Simulation summary

Crystal & Space group & Case & Theory & Calculated min. direct gap [eV] \\
\hline
ScGaN2 & P3m1 & +3% biaxial strain in the (11-20) plane & HSEsol & 3.086 \\